First-principles data

With HSE06 on r²SCAN geometries, we obtain for an O atom (neighbours Ga at 1.81 Å (which has 4 O), Ga at 1.81 Å (4 O); 2.63 Å from the defect) at an O vacancy with one H 3.4 Å away (charge +1; as H on metal; the missing O was bonded to 2 Ga and 1 Zn; the metals nearest to the vacant site are Ga at 1.7 Å, Ga at 2.0 Å, Zn at 2.1 Å, Ga at 3.3 Å and Zn at 3.4 Å) in amorphous GaZnO_x (Ga/Zn = 2/1) (remark: such values missed their lab check; a learned potential made the glass; the sign means little, as η is near 1) a NQCC C_Q for ¹⁷O of -5.24 MHz and an electric-field-gradient (EFG) asymmetry η of 0.93.

Calculations on an additional manganese atom in the amorphous HfO2 matrix (q = +4 e, Fermi level in mid-gap, arithmetic mean over the global-minimum sites of the cells) with r²SCAN+rVV10 on r²SCAN geometries (remark: not checked against measurements; a learned potential made the glass; the glass settled further in some cells) yield a solution energy with bulk manganese as the reference state of 1.26 eV and a solution energy relative to a free Mn atom of -2.19 eV.

Calculations on an ordered monolayer of the thiol C10H5F17S (R-SH → RS* + H*, R = 1H,1H,2H,2H-perfluorodecyl, H* on a surface anion) on pristine (0001) surface of hexagonal La2O3 (molecules packed at 2.99 per nm², 2 to a cell) with r²SCAN+rVV10 on rev-vdW-DF2 geometries (remark: not checked against measurements; includes a rearrangement of the surface) yield a reaction energy per molecule relative to the uncoated surface and gas-phase molecules (negative = favorable) of -2.02 eV.

Calculations on the transition state in the aqueous cleavage of the Si-O bond of Si(C(CH3)3)(CH3)2-OSiH3 (a cluster model of a silylated oxide or low-k film) by H3PO4 (3 further explicit waters, etchant at 1 mol/L, direct path with no adduct; at this point: Si-O forms, Si-O breaks and 3 H transfers) with ωB97M-V/SMD//B3LYP-D4 yield a Si–O(leaving group) Wiberg bond index of 0.46, an IAO net charge q(Si) of the central atom of 1.46 e, a q_IAO(leaving O) of -0.85 e and a Wiberg bond order of the Si–O bond being formed of 0.17.

Calculations on the gas-phase protolysis Pt(CH3)CpF2 + HF → PtCpF3 + CH4 with ωB97X-D3(BJ) yield a Pt–F internuclear separation for the new bond in the first-listed product of 1.94 angstrom, a MBO(Pt–F) for the new bond in the first product of 0.71, a Hirshfeld stockholder charge on the first product's platinum atom of 0.67 e, a H–C internuclear separation for the new bond in the second-listed product of 1.10 angstrom and a H–C Mayer bond order in the second product (new bond) of 1.00.

Calculations on an ordered monolayer of the alkyne C10H18 (R-C≡CH → RCC* + ½ H2, R = octyl) on Ir(111) (clean surface) with BEEF-vdW on rev-vdW-DF2 geometries (remark: this kind of calculation missed its lab check) yield a grafting density giving the lowest per-molecule energy (of 3.93, 4.49 and 5.24) of 3.93 molecules/nm².

With r²SCAN on r²SCAN+rVV10 geometries, we obtain for reacted F2 (split into 2 × F (on Hf)) on bare, unpassivated (001) surface of the monoclinic polymorph of HfO2 (surface concentration Γ = 0.95 nm⁻²) (remark: the surface is metastable, as it has a lower form; other products may be lower) an adsorbate-induced vacuum level shift relative to the adsorbate-free surface of 0.52 eV.

Calculations on vanadium on the Mg site in MgO (energetically preferred configuration in each charge state) with HSE06 (remark: the supercell may bias an open shell's anisotropy; not checked against measurements) yield a ∂E^f/∂ε_biax, (001) plane, tensile ε > 0, q = +1, EF = VBM of -4 meV/% and a slope of defect formation energy vs. tensile strain, uniaxial stress along [110], charge +1, Fermi level at the valence band edge of -2 meV/%.

With r²SCAN, we obtain for GeTe (R3m) (polar rhombohedral structure, in uniaxial strain normal to (0001), lateral lattice held) a small-strain longitudinal modulus of 30 GPa.

Calculations on an O atom (bonded to 3 Ga; 3.22 Å from the defect) at an O vacancy holding one H (charge -1; as H on metal; the missing O was bonded to 3 Ga; nearest metals Ga at 1.7 Å, Ga at 1.7 Å, Ga at 2.0 Å, Ga at 3.3 Å and Ga at 3.3 Å) in Ga2O3 in the amorphous state with r²SCAN (remark: not checked against measurements; a learned potential made the glass; metals trap two of the electrons; without the cell's charged background, about 0.2 eV higher per unit of positive charge; with the core hole its sign may differ) yield an initial-state contribution to the O 1s binding energy shift from the average over O atoms in the defect-free film of -0.29 eV and a ΔEB(O 1s, initial state) with respect to the same site in the defect-free cell of -0.06 eV.

With rev-vdW-DF2, we obtain for the dissociation step SiI3OCH(CH3)2(a) → CH3CH(CH3)O(a) + SiI3(a) on the Si-terminated C49-TiSi2(021) slab (bulk cell with a < c < b) (remark: not checked against measurements; the surface itself rearranges; an adsorbate has partly split) a ΔE of reaction with adsorbates at infinite separation of -1.49 eV.

Calculations on the reaction Ru(C2H5)Cp(CO)2* → Ru(C2H5)Cp(CO)* + CO* on Ru(0001) precovered with 7.5 NH per nm² (1.59 nm² cell) with harmonic transition-state theory on r²SCAN+rVV10//rev-vdW-DF2 (remark: the same calculation in rev-vdW-DF2 missed its lab check on clean surfaces' barriers; the layer has a lower arrangement that the search missed; may be too fast, as any rise to the separated fragments isn't counted) yield a log10(k1/s⁻¹), forward step, T = 200 °C of 12.4, a log10(k1/s⁻¹), forward step, T = 300 °C of 12.5, a log10(k1/s⁻¹), forward step, T = 400 °C of 12.6 and a base-10 logarithm of the reaction probability per incident gas molecule at 300 °C, if not blocked by the layer of 0.0.

Calculations on a hydroxyl's O at interstitial H (charge +1) in amorphous In-Ga-Zn-O (In:Ga:Zn = 5:1:6) with r²SCAN with half a core hole (remark: such values missed their lab check; a learned potential made the glass; some sites aren't minima in HSE06; some sites include a lasting rearrangement of the glass) yield an avg. O K-edge XAS ΔE_onset (11 sites bonded to 2 In + 1 Zn, ref. same atom without defect) of 2.10 eV, a per-atom defect-induced shift of the O K-edge onset, averaged over the 7 O sites coordinated by 3 In of 2.13 eV, an avg. O K-edge XAS ΔE_onset (8 sites bonded to 1 In + 2 Zn, ref. same atom without defect) of 2.11 eV, a 30-site average of the O K-edge NEXAFS centroid shift with respect to the same atom in the defect-free cell of 1.44 eV, a shift in the center of gravity of the O K-edge absorption spectrum relative to the same atom in the defect-free structure, lowest value among 30 sites of 1.08 eV and a maximum signed shift among 30 sites of the O K-edge NEXAFS centroid from that of the same atom in the defect-free cell of 2.04 eV.

With r²SCAN + T-matrix and Boltzmann transport, we obtain for a Fe interstitial (Fe_i) in zincblende Ge0.5Si0.5 (F-43m) (modeled as ordered, 1 x 10^20 defects per cm^3 of charge +1 and 3 unpaired spins, ignoring phonon scattering by free carriers, within the RTA at 300 K) (remark: this method missed its lab check on dopants that give free carriers; leaves out scattering by the defect's spin or reorientation; rough, as its electronic state depends on the k-points; the real, disordered material conducts heat much less well) a cut-off frequency below which phonon modes account for 50% of the lattice heat conduction of 1.5 THz and a phonon mean free path (MFP) at which cumulative κ reaches 50% of the total of 710 nm.

With PBE0-D3(BJ)/SMD//B3LYP-D4, we obtain for the aqueous oxidation of the Ge-Si bond of Ge(SiH3)2(OH)-SiH3 (a cluster model of SiGe) by H2O2 with F⁻ (3 further explicit waters, etchant at 1 mol/L, its parts already together, multistep oxidation) (remark: this method missed its lab check; no saddle was found, so a constrained structure stands in for it) a ΔG(isolated reactants → transition state 2) for cleavage of the Ge–Si bond at 25 °C of 43.9 kJ/mol and a G(TS3) − ΣG(isolated reactants) for Si–O bond making with H transfer at 25 °C of 42.0 kJ/mol.

With r²SCAN+rVV10, we obtain for the reaction Cd* + NH3(g) → Cd(NH3)* at a top Cd atom (originally bonded to 7 F) on CdF2(111) (1.50 nm² cell) (remark: not checked against measurements) a reaction energy ΔE for taking up the ligand of -1.09 eV.

Calculations on the second intermediate in the aqueous cleavage of the B-O bond of BF2-OSi(OH)3 (a cluster model of borosilicate glass) by water (helped by NH3) (3 further explicit waters, etchant at 1 mol/L, associative path; at this point: adduct) with B3LYP-D4/C-PCM yield a length of the B–O bond to the leaving group of 1.518 angstrom.

Calculations on Ni(CH2CHCH2)2(a) → Ni(CH2CHCH2)(a) + CH2CHCH2(a) on Si-terminated NiSi2(111) with 5.2 adsorbed CH3 per nm² (cell cross-section 1.15 nm^2) with optB88-vdW//rev-vdW-DF2 (remark: the same calculation in rev-vdW-DF2 missed its lab check on clean surfaces' barriers; the barrier may be too high, as the path starts above the reactants' lowest state; the saddle has no imaginary mode on a rigid slab) yield an Ea from the adsorbed reactant of 0.39 eV, a transition-state energy relative to the gas-phase reactant of -1.34 eV and a TS energy shift, covered minus clean surface, gas-referenced of 1.49 eV.

With HSE06, we obtain for Sr on the Sb site (Sr_Sb) in stibnite Sb2S3 (4c site, 6-fold coordinated by sulfur, average site–S distance 2.84 Å) (remark: not checked against measurements) a (-/+) thermodynamic transition level above the valence band edge of 0.51 eV and a (-/+) thermodynamic transition level below the conduction band edge of 1.33 eV.

Calculations on a Ga atom (bonded to 4 O; to 5 O without the defect; 3.92 Å from the defect) at an O vacancy holding one H (charge -1; as H on metal; the missing O was bonded to 3 Ga; nearest metals Ga at 1.8 Å, Ga at 1.8 Å, Ga at 2.6 Å, Ga at 3.4 Å and Ga at 3.5 Å) in amorphous In-Ga oxide (In:Ga = 1:5) with LAK on r²SCAN geometries (remark: such values missed their lab check; a learned potential made the glass; metals trap two of the electrons, and in HSE06 such forms are almost never as stable as charge +1; includes a lasting rearrangement of the glass) yield a ⁷¹Ga quadrupolar coupling constant C_Q of -25.0 MHz.

With PBE0-D3(BJ)/SMD//B3LYP-D4 with no outer waters, we obtain for the aqueous conversion of [Pb(C3H2O4)(OH)(H2O)2]⁻ (distorted seesaw, singlet, ligand bound by 1 carboxyl O) to [Pb(C3H2O4)(OH)]⁻ (trigonal pyramidal, singlet, ligand bound by 2 carboxyl O) (balanced by liquid water; ligand, in any protonation state: malonate) (remark: not checked against measurements) a ΔG°(25 °C) of -28.5 kJ/mol.

With r²SCAN+rVV10, we obtain for a Pca2_1 Hf0.5Zr0.5O2(111) ferroelectric capacitor with Pt(111) electrodes under short-circuit boundary conditions (6 cation planes thick, ordered alloy, fcc Pt strained to fit the film, abrupt single-domain model, polarization counted from cubic fluorite, with 1/2 N added for each outermost cation at its top interface, polarized toward the top interface, at the interface that the polarization points away from) (remark: not checked against measurements; an electrode reconstructed) an areal density of O(film)–Pt(electrode) contacts of 6.6 per nm², a d_min(O_film–Pt_electrode) of 2.01 angstrom, an average O–Pt contact length (O in the film, Pt in the electrode) of 2.11 angstrom, an areal density of Hf(film)–Pt(electrode) contacts of 13.3 per nm², a d_min(Hf_film–Pt_electrode) of 3.06 angstrom and an average Hf–Pt contact length (Hf in the film, Pt in the electrode) of 3.45 angstrom.

Calculations on Be on the Sb site (Be_Sb) in orthorhombic Sb2Se3 (Pnma) (4c site, 6-fold coordinated by selenium, average site–Se distance 2.95 Å) with r²SCAN+rVV10 yield a nearest-neighbour distance dNN of Be (neighbour: Se), charge +1 of 2.21 angstrom, a magnitude of the Be displacement from its lattice site for defect charge +1 of 0.84 angstrom, a nearest-neighbour distance dNN of Be (neighbour: Se), charge -1 of 2.14 angstrom and a magnitude of the Be displacement from its lattice site for defect charge -1 of 1.21 angstrom.

Calculations on Al on Sc's site next to Zr on Sc's site in cubic Sc2O3 (Ia-3) (charge +1, on the Sc site with 6 O at 2.12 Å and the Sc site with 6 O at 2.08 to 2.16 Å, atom: O with 1 Al at 2.01 Å, 1 Zr at 2.08 Å and 2 Sc at 2.20 Å, 2.0 Å from the defect) with HSE06 ΔSCF on r²SCAN geometries (remark: such values missed their lab check) yield an O 1s core-level shift relative to the perfect crystal of 0.56 eV.

Calculations on a Ni interstitial (Ni_i) in cubic In2O3 (q = +4, no scattering by free electrons or holes) with HSE06 (partly with r²SCAN force constants) + T-matrix and Boltzmann transport (remark: the same calculation in r2SCAN missed its lab check on dopants that give free carriers; the defect's scattering is probably a little low) yield a defect concentration at which κ_latt(300 K) is 10% below its defect-free value of 1.1e+19 cm⁻³ and a defect concentration at which κ_latt(300 K) is 50% below its defect-free value of 1.9e+20 cm⁻³.

Calculations on a gain peak (mostly the bend of OH bonded to Si) in the infrared difference spectrum (after less before, reacting groups only, field normal to the surface, 20 cm-1 line width) of the step (O)2Hf(NEtMe)2* + H2O → (O)2Hf(NEtMe)(OH)* + HNEtMe (earlier: Hf(NEtMe)4 binds at O-H and loses NEtMe as HNEtMe, then the grafted group loses NEtMe as HNEtMe to another O-H) on amorphous SiO2 with 4.1 OH per nm² (1.5 nm² cell) with r²SCAN+rVV10 (remark: not checked against measurements; one small patch, and a learned potential made the glass; the product may have lower forms) yield an IR intensity gain per cell, expressed as a single line of equal peak height of 30 km/mol.

With HSE06, we obtain for a regular Si atom (as a self-trapping site) near the interface of amorphous SiO2 on amorphous InGaZnO4 (0.1 Å into the amorphous InGaZnO4 from interface 2, at a site bonded to 4 O, Fermi level at the VBM of amorphous InGaZnO4) (remark: one site in one model; not checked against measurements) a ΔEf for charge 0 relative to the neutral site as built of 0.00 eV.

Calculations on the aqueous cleavage of the Ge-N bond of Ge(OH)3-NHGeH3 (a cluster model of germanium oxynitride) by water (in neat water with 3 additional explicit waters, associative route) with ωB97M-V/SMD//B3LYP-D4 (remark: this method missed its lab check) yield a ΔE_elec of the reactant complex vs. separated reactants of -46.2 kJ/mol, an electronic energy of TS1 (Ge–O bond formation and 2 H transfers) relative to the separated reactants of -1.9 kJ/mol, an adduct-intermediate electronic energy measured from the reactants at infinite separation of -71.1 kJ/mol, an electronic energy of TS2 (Ge-N bond cleavage) relative to the separated reactants of -41.3 kJ/mol and an electronic energy change from the isolated reactants to the product complex of -53.8 kJ/mol.

With r²SCAN, we obtain for an O vacancy near the interface of monoclinic HfO2(001) on amorphous SiO2 (6.0 Å into the amorphous SiO2 from interface 1, total charge 0, reaction: Si-Si + NH3 → Si-NH2 + H-Si) (remark: one path at one site in one model; only H's modes are counted; not checked against measurements) a zero-point energy correction to the forward activation energy, with hydrogen of -0.146 eV, a ΔE_ZPE‡ (forward, D) of -0.103 eV, a ΔE_ZPE,rev (H) of -0.060 eV, a ZPVE correction to the reverse reaction barrier with D of -0.043 eV, a ZPE correction to the reaction energy (H) of -0.085 eV and a reaction ZPE change, products minus reactants, with D of -0.060 eV.

With r²SCAN on r²SCAN+rVV10 geometries, we obtain for a surface Al atom (bonded to 3 O, and to Cl of the adsorbate; 1.7 Å below the adsorbate-free surface's top heavy atom) beside reacted SiMe3Cl (split into C3H9Si (on O) and Cl (on Al)) on OH-terminated α-Al2O3(0001) with terminal and bridging OH densities of 5.1 and 5.1 nm⁻², respectively (surface concentration Γ = 0.73 nm⁻²) (remark: other products may be lower) a Bader charge on Al in the ground state of 2.46 e and a final-state partial charge on Al from Bader analysis, including the charge of the core hole of 2.88 e.

With HSE06-D3(BJ) on r²SCAN+rVV10 geometries, we obtain for a parallel bilayer of CdI2-type ZnBr2 on SnSe2 midway between AbC AbC and AbC BcA stacking (site letters run upward, cations lowercase and anions uppercase, layers constrained to equal in-plane lattice constants) (remark: not checked against measurements; sensitive to the layer spacing, which this method didn't relax) an interlayer sliding energy measured from the AbC AbC registry of 20.46 meV per unit cell.

Calculations on an Os interstitial (Os_i) in TiC (Fm-3m) with r²SCAN yield a net Bader charge of osmium of -0.48 e, a μ(Os) of 0 Bohr magnetons, an Ω_rel of 22.4 Å3, a minimum Os-C distance of 2.18 angstrom and a minimum Os-Ti distance of 2.25 angstrom.